Calculated properties

| Crystal | Space group | Case | Theory | Average DOS within approximately ±0.4 eV of the Fermi level [states/eV per atom] |
|---|---|---|---|---|
| Ta5Si3 | Fmmm | Ge substituting for Si (10-fold site), 1 in 12 | optB88-vdW | 0.347 |
| Hf4CN3 | I4/mmm, #139 | neutral vacancy on the Hf sublattice (VHf) (next to 2 C and 4 N), 32 atoms/cell | DFT-r2SCAN | 0.204 |
| WHfS2Te2 | P-6m2, #187 | Bi-for-Te substitution (BiTe), site fraction 1/8 | PBE+D3(BJ) | 0.381 |
| TiNbCN | P4/mmm | neutral N-on-C antisite, 32-atom cell | DFT-r2SCAN | 0.376 |
| TiSnSe4 | P-3m1, #164 | Sb-for-Ti substitution (SbTi), site fraction 1/4 | PBE+D3(BJ) | 0.239 |
| Ge6SiC | P3m1, #156 | P-for-Ge substitution (PGe) (site 5 of 6), site fraction 1/24 | DFT-PBE | 0.147 |
| HfTaSSe3 | Cm, #8 | Sb-for-S substitution (SbS), doped with 25% antimony | rev-vdW-DF2 | 0.365 |
| Ti2NbN3 | I4/mmm, #139 | - | TPSS | 0.435 |
| HfNbW2O8 | Pmmm, #47 | - | DFT-r2SCAN | 0.482 |
| LaAu | Cmcm | - | DFT-PBEsol | 0.819 |
| HfNi3 | P63/mmc, #194 | Sb-for-Hf substitution (SbHf), site fraction 1/6 | DFT-PBE | 0.511 |
| PtNiSi2 | P4mm, #99 | - | optB88-vdW | 0.275 |